{"compound": "ZnBeTe2", "space_group": "P-4m2", "method": "r2SCAN", "theoretical density [g/cm3]": 5.36, "E_hull (compound itself excluded from the hull) [meV per atom]": 19, "cohesive energy of the solid [eV/atom]": 2.95}
{"compound": "(10-11)-oriented LiSrP surface", "space_group": "P6_3/mmc", "method": "r2SCAN", "ionization energy [eV]": 2.57}
{"compound": "(102)-oriented InAlBi2 surface", "space_group": "I-42d", "method": "r2SCAN", "Ead (intact CO2, r2SCAN) [eV]": -0.37}
{"compound": "NaCa14B5N15", "space_group": "P4/m", "method": "r2SCAN", "theoretical density [g/cm3]": 2.78, "E_hull (compound itself excluded from the hull) [meV per atom]": 16, "cohesive energy of the solid [eV/atom]": 5.01, "total density of states (TDOS) at EF [per eV per atom]": 0.09}
{"compound": "Rh2TiSn", "space_group": "P4/mmm", "method": "r2SCAN", "theoretical density [g/cm3]": 9.83, "E_hull (compound itself excluded from the hull) [meV per atom]": 162, "cohesive energy of the solid [eV/atom]": 5.33, "total density of states (TDOS) at EF [per eV per atom]": 0.97}
{"compound": "CrPaO5", "space_group": "P2_1/c", "method": "r2SCAN", "formation enthalpy [eV/atom]": -2.90}
{"compound": "HgPb3", "space_group": "Pm-3m", "system": "(331) surface", "method": "r2SCAN", "WF [eV]": 3.91}
{"compound": "ZrBr2", "space_group": "P-1", "system": "(100) surface", "method": "RPBE", "remark": "relaxed again to a c axis 22% longer than its try's", "adsorption energy of atomic hydrogen at the GGA-RPBE level [eV]": -0.65}